Computed values

| Formula | Symmetry | Method | Result | observed |
|---|---|---|---|---|
| GeSeS | P2_1/c, monoclinic | r2SCAN+rVV10 | crystal density 3.90 g/cm3; decomposition energy ΔE_d (compound minus competing phases) 17 meV atom⁻¹; cohesive energy E_c 3.61 eV per atom | GeSeS (β): density = 3.6 g/cm³ (after shock compression) |
| Nb8AsS | P4mm, tetragonal | r²SCAN | crystal density 7.91 g/cm3; decomposition energy ΔE_d (compound minus competing phases) 84 meV atom⁻¹; cohesive energy E_c 6.09 eV per atom; Fermi-level density of states 0.87 per eV per atom | - |
| Sc2HfTiIr4 | P4/mmm, tetragonal | r²SCAN | crystal density 13.74 g/cm3; decomposition energy ΔE_d (compound minus competing phases) 32 meV atom⁻¹; cohesive energy E_c 6.99 eV per atom; Fermi-level density of states 0.35 per eV per atom | - |
| KGe3P3 | C2/m, monoclinic | r2SCAN+rVV10 | crystal density 3.53 g/cm3; decomposition energy ΔE_d (compound minus competing phases) 51 meV atom⁻¹; cohesive energy E_c 3.60 eV per atom | - |
| Nb2BS2 | R-3m | r2SCAN+rVV10 | crystal density 5.29 g/cm3; decomposition energy ΔE_d (compound minus competing phases) 159 meV atom⁻¹; cohesive energy E_c 6.23 eV per atom; Fermi-level density of states 0.33 per eV per atom | - |
| Fe5AlSi4 | P4/mmm, tetragonal | r²SCAN | crystal density 6.71 g/cm3; decomposition energy ΔE_d (compound minus competing phases) 18 meV atom⁻¹; cohesive energy E_c 4.84 eV per atom; Fermi-level density of states 0.19 per eV per atom | - |
| LiAlSnSiN4 | P21/c | r²SCAN | crystal density 4.33 g/cm3; decomposition energy ΔE_d (compound minus competing phases) 10 meV atom⁻¹; cohesive energy E_c 5.00 eV per atom | - |
| HgSn9Se18 | R-3m, rhombohedral | r2SCAN+rVV10 | crystal density 5.89 g/cm3; decomposition energy ΔE_d (compound minus competing phases) 41 meV atom⁻¹; cohesive energy E_c 3.27 eV per atom; Fermi-level density of states 0.30 per eV per atom | - |
| TiFe4Co4 | I4/mmm, tetragonal | r²SCAN | crystal density 7.92 g/cm3; decomposition energy ΔE_d (compound minus competing phases) 84 meV atom⁻¹; cohesive energy E_c 4.85 eV per atom; Fermi-level density of states 0.56 per eV per atom | - |
| Ag2Hg2TiF18 | P-3, trigonal | r2SCAN+rVV10 | crystal density 5.30 g/cm3; cohesive energy E_c 2.90 eV per atom | - |
| PtAlO2 | R-3m, rhombohedral | LDA | crystal density 10.50 g/cm3; decomposition energy ΔE_d (compound minus competing phases) 17 meV atom⁻¹; Fermi-level density of states 0.14 per eV per atom | - |
| BeAl4SbAs3Te | Cm, monoclinic | r²SCAN | crystal density 4.08 g/cm3; decomposition energy ΔE_d (compound minus competing phases) 37 meV atom⁻¹; cohesive energy E_c 3.64 eV per atom | - |